Computed values

C14H12Cl2CuN4S2 in P2_1 was studied in r²SCAN+rVV10 shifted to the HSE06 gap, where its theoretical energy difference ΔE (absorption onset minus band gap) equals 0.38 eV, its optical absorption edge at 10 μm⁻¹ (direct transitions only) equals 4.69 eV, its direct absorption coefficient at 589 nm equals 0.00 per μm and its ideal solar cell efficiency η (thickness L = 0.5 μm, direct absorption) equals 3.9 %.

In4Mn4Se5S5 in Cm was studied in r²SCAN+rVV10, where its magnetic moment per atom equals 0.00 μ_B/atom.